At the DFT-PBEsol level, CaLa2ZrO6 [R-3] shows a direction-averaged hole mass mh (harmonic mean) of 1.948 m₀ and an optical transition energy (median) of 7.984 eV.